Computed values

IrCu [Cmmm] by DFT (PBEsol) → volume 13.2 Å³/atom
Ta2V2CN3 [P3m1] by DFT (PBE) → density of states within about 0.2 eV of the Fermi level 0.401 states/eV per atom
SnPtS4 [P2/m] by PBE+D3(BJ) → density 6.123 g/cm³, mean distance to the nearest neighbour 2.430 Å, lattice constant a 5.283 Å, lattice constant b 3.630 Å, lattice constant c 6.252 Å, β of the conventional cell 90.75 °
Ti4Sn2CN [P-3m1] by DFT (PBE) → density of states within about 0.2 eV of the Fermi level 0.602 states/eV per atom